Calculated properties

Cd3Co2FeRh3Sc3 [Imm2] by GGA-PBEsol → average distance between Co and its 8 nearest neighbours 2.690 Å
RuCoNb4Ta4 [Cmmm] by r²SCAN → average distance between Co and its 8 nearest neighbours 2.746 Å